DFT results

| crystal | space group | system | functional | remark | result |
|---|---|---|---|---|---|
| GeSi5C6 | P3m1 | uniaxial strain ∥ [11-20]: +3% | CHGNet 0.3.0 (machine-learned potential) | - | strain-induced change in total energy 4.206 meV atom⁻¹; axial stress under uniaxial loading (tensile positive) 4.121 GPa |
| rhombohedral NbNaO3 | R3c | +1.5% axial strain along [0001] at fixed cross-section | vdW-DF2 | - | strain-induced change in total energy 1.425 meV atom⁻¹; axial stress under uniaxial loading (tensile positive) 2.284 GPa |
| MoZrS4 | P-6m2 | +1.6% axial strain along [0001] at fixed cross-section | GFN1-xTB (tight binding) | doubtful: it relaxed to a cell whose proportions differ from the given one's by over 8% | strain-induced change in total energy 1.006 meV atom⁻¹; axial stress under uniaxial loading (tensile positive) 1.053 GPa |
| ordered Ge0.25Si0.75 | R3m | (0001)-plane biaxial strain: -2% | DFT (LDA) | - | strain-induced change in total energy 11.41 meV atom⁻¹; mean in-plane normal stress in the tension-positive convention -4.692 GPa |
| PX-phase TiPbO3 | - | (001)-plane biaxial strain: +1.5%, cell clamped out of plane | PET-MAD-S 1.6 (machine-learned potential) | - | strain-induced change in total energy 2.322 meV atom⁻¹; mean in-plane normal stress in the tension-positive convention 1.601 GPa |
| Pb3AgAu | C2 | -4.5% axial strain along [001] at fixed cross-section | DFT-PBEsol | doubtful | strain-induced change in total energy 12.52 meV atom⁻¹ |
| In8TeSSe6 | Cm | +1.6% biaxial strain in the (100) plane, other dimensions held | PET-MAD-S 1.6+D3(BJ) (machine-learned potential) | - | strain-induced change in total energy 4.320 meV atom⁻¹; mean in-plane normal stress in the tension-positive convention 1.373 GPa |
| Zn4S3O | P3m1 | +2% biaxial strain in the (0001) plane | DFT-HSE06 | doubtful: it includes the strain energy of another functional's geometry | strain-induced change in total energy -1.933 meV atom⁻¹ |
| ordered ZnS0.5Se0.5 | P-4m2 | (001)-plane biaxial strain: +2.25% | DFT-r2SCAN | - | strain-induced change in total energy 4.800 meV atom⁻¹; mean in-plane normal stress in the tension-positive convention 1.696 GPa |
| Pd3Pt3Fe2 | P4mm | (001)-plane biaxial strain: -2.25% | PET-OMat-S (machine-learned potential) | - | strain-induced change in total energy 10.69 meV atom⁻¹; mean in-plane normal stress in the tension-positive convention -5.331 GPa |
| ordered AlP0.25As0.75 | R3m | (0001)-plane biaxial strain: -3% | GFN1-xTB (tight binding) | - | strain-induced change in total energy 17.89 meV atom⁻¹; mean in-plane normal stress in the tension-positive convention -4.649 GPa |
| rutile SnO2 | P42/mnm | +1% biaxial strain in the (001) plane | MACE-MPA-0+D3(BJ) (machine-learned potential) | - | strain-induced change in total energy 2.093 meV atom⁻¹; mean in-plane normal stress in the tension-positive convention 2.686 GPa |